Computed values

DFT-PBE predicts that Ba3ZrPbSnO9 [Amm2] (remark: doubtful) has a calculated band gap of 0.84 eV.

DFT-PBE predicts that a two-dimensional structure of HfSSe (ε = +1.6% along the shortest lattice translation, zero transverse strain) has a calculated band gap of 0.82 eV.